First-principles data

tetragonal WO₃ [No. 130] (+2% biaxial strain in the (001) plane, other dimensions held) was studied in DFT-r2SCAN, where its average nearest-neighbor distance equals 1.821 angstrom and its distance from oxygen to the furthest atom in its first coordination sphere equals 1.902 angstrom.

Within DFT-HSE06, TlBiO₄ [No. 65] (remark: doubtful: the cells may differ in a second way, such as a distortion that only some of them made, so their differences needn't come from the stated change) is found to have a formation energy from the elements of -0.62 eV atom⁻¹.

Within DFT (LDA), ordered Mg₀.₅Cd₀.₂₅Zn₀.₂₅Te₀.₇₅Se₀.₂₅ [No. 25] is found to have a computed band gap E_g of 1.19 eV.

Within MACE-MPA-0 (machine-learned potential), Sc₂N [No. 141] is found to have an average volume per atom of 15.8 Å³ per atom.

ZrGeO4 [Cmmm] (-2.25% uniaxial strain along [100], other dimensions held) was studied in HSE06+BSE, where its refractive index at 589 nm including excitonic effects equals 2.126.

Within DFT-r2SCAN, ordered AgGaS₀.₅Se₁.₅ [No. 5] (+0.8% biaxial strain in the (001) plane) (remark: without LO-TO splitting) is found to have a maximum zone-center phonon frequency (no LO-TO splitting) of 333 cm⁻¹.

Th₂NBiO [No. 156] was studied in DFT-r2SCAN, where its density of electronic states g(E) within roughly 0.2 eV on either side of the Fermi level equals 0.135 states/eV per atom.

ordered Mg₀.₂Zn₀.₈O [No. 166] was studied in SevenNet-0 (machine-learned potential), where its B_0 equals 171 GPa.

HgP2 [C2/m] was studied in DFT-r2SCAN, where its average volume per atom equals 23.4 Å³ per atom.

Within r²SCAN+D4, Li₂Ba₂SbBi [No. 187] is found to have a formation energy from the elements of -1.09 eV atom⁻¹.

VMnCd [No. 107] was studied in LAK (remark: doubtful: it includes the strain energy of another functional's geometry), where its formation energy from the elements equals 0.51 eV atom⁻¹.

YAlN2 [P3m1] was studied in DFT-r2SCAN, where its formation energy from the elements equals -1.46 eV atom⁻¹.

Ca2SrHf2O7 [I4/mmm] was studied in DFT-HSE06, where its computed band gap E_g equals 5.10 eV.

Pb₃Zn₂S₃Te₂ [No. 160] was studied in BEEF-vdW (remark: doubtful: it includes the strain energy of another functional's geometry), where its formation energy from the elements equals -0.42 eV atom⁻¹.

Within DFT-r2SCAN, LuGaO3 [Imma] is found to have an average volume per atom of 10.9 Å³ per atom.

Within DFT-r2SCAN, CuAgHgSnS₄ [No. 82] (+1.5% biaxial strain in the (001) plane) is found to have a strain energy per atom of 1.720 meV per atom and an average in-plane stress (tensile positive) of 0.790 GPa.

Within DFT-HSE06, LaSe2 [Immm] (+0.75% biaxial strain in the (010) plane) is found to have a computed smallest direct gap of 2.045 eV, a strain energy per atom of 0.850 meV per atom and an average in-plane stress (tensile positive) of 0.607 GPa.

Within DFT-PBEsol, ScCdAlO₄ [No. 160] (remark: doubtful) is found to have a harmonic mean of the directional hole effective masses of 2.738 m_e.

Within HISS, IrAlF₆ [No. 148] is found to have an average volume per atom of 11.8 Å³ per atom.

Within DFT-PBEsol, Sr₂Ca₂Pb₂P₂BiSb [No. 8] is found to have an average volume per atom of 31.5 Å³ per atom.

Within HISS, ordered FrBa₀.₅Sr₀.₅F₃ [No. 225] (+1% biaxial strain in the (111) plane) (remark: without LO-TO splitting) is found to have a maximum zone-center phonon frequency (no LO-TO splitting) of 422 cm⁻¹.

Mg₄PdSn [No. 97] was studied in PET-OMat-S (machine-learned potential), where its B_0 equals 56 GPa.

IrGe2 [Pnnm] was studied in HSE12s, where its lowest q = 0 optical phonon frequency ν_opt (minus sign if imaginary) equals 68.16 cm⁻¹.

Within DFT-r2SCAN, BeS [P42/mnm] (+3% biaxial strain in the (001) plane) is found to have an a of 6.089 angstrom, a cell length c of 3.415 angstrom, a crystallographic density D_x of 2.155 g/cc, an average nearest-neighbor distance of 2.102 angstrom, a min. S–1NN distance of 2.102 angstrom and a distance from sulfur to the furthest atom in its first coordination sphere of 2.180 angstrom. In experiments on unstrained BeS (cubic, F-43m), the density is 2.36 g/cm³ (298 K).